Simulation summary

crystal; space group; system; functional; result
tetragonal LaOF; P4/nmm; Vac(O); the study of a defect in DD-RSH-CAM (with r²SCAN's lattice and size correction); "donor ionization energy of the anion vacancy relative to the conduction band edge from DD-RSH-CAM 2.14 eV; DD-RSH-CAM acceptor ionisation energy of the defect, measured from the valence band edge 6.89 eV; DD-RSH-CAM energy separation between the deepest defect level and the nearer of the VBM and CBM 3.08 eV"
orthorhombic perovskite SrHfO₃; Pnma; Vac(O); the study of a defect in DD-RSH-CAM (with r²SCAN's lattice and size correction); "donor ionization energy of the anion vacancy relative to the conduction band edge from DD-RSH-CAM 1.89 eV; DD-RSH-CAM energy separation between the deepest defect level and the nearer of the VBM and CBM 2.82 eV"